Calculated properties

At the DFT (r2SCAN) level, rhombohedral AlN4Sc2Y in R-3m, no. 166 (-0.8% equibiaxial strain in (10-10)) (remark: without LO-TO splitting) shows a maximum zone-center phonon frequency (no LO-TO splitting) of 694 cm-1.
At the DFT (r2SCAN) level, Rh7Ga in Fm-3m (+1.6% uniaxial strain along [001]) (remark: without LO-TO splitting) shows a maximum zone-center phonon frequency (no LO-TO splitting) of 261 cm-1.
According to r²SCAN+D4, orthorhombic Al4GaN5 in Immm, no. 71 (-3.6% equibiaxial strain in (001)) (remark: without LO-TO splitting) has a maximum zone-center phonon frequency (no LO-TO splitting) of 840 cm-1.
At the AM05 level, cubic AsNa2Rb in Fm-3m, no. 225 (remark: without LO-TO splitting) shows a maximum zone-center phonon frequency (no LO-TO splitting) of 145 cm-1.
According to PET-OMat-S (machine-learned potential), tetragonal SiTaTi in I4/mmm, no. 139 (remark: without LO-TO splitting) has a maximum zone-center phonon frequency (no LO-TO splitting) of 395 cm-1.
At the DFT (PBEsol) level, Cd2HgZnSe3S in Pmm2 (+2.4% biaxial strain in the (001) plane, other dimensions held) (remark: without LO-TO splitting) shows a maximum zone-center phonon frequency (no LO-TO splitting) of 249 cm-1.
At the DFT (r2SCAN) level, InSiP in R3m (remark: without LO-TO splitting) shows a maximum zone-center phonon frequency (no LO-TO splitting) of 468 cm-1.
At the DFT (PBEsol) level, orthorhombic CuIrSc in Cmcm, no. 63 (remark: without LO-TO splitting) shows a maximum zone-center phonon frequency (no LO-TO splitting) of 264 cm-1.
According to DFT (r2SCAN), ScHgGaAl in Pmmm (remark: without LO-TO splitting) has a maximum zone-center phonon frequency (no LO-TO splitting) of 284 cm-1.
According to hybrid DFT (HSE06), hexagonal Al2In3Ta3 in P-62m, no. 189 (remark: without LO-TO splitting) has a maximum zone-center phonon frequency (no LO-TO splitting) of 336 cm-1.
At the r²SCAN+rVV10 level, rhombohedral CoI3 in R-3, no. 148 (at p = 1.5 GPa) (remark: without LO-TO splitting) shows a maximum zone-center phonon frequency (no LO-TO splitting) of 253 cm-1.
According to hybrid DFT (HSE06), tetragonal FLaS2Sr in P4/nmm, no. 129 (remark: without LO-TO splitting) has a maximum zone-center phonon frequency (no LO-TO splitting) of 378 cm-1.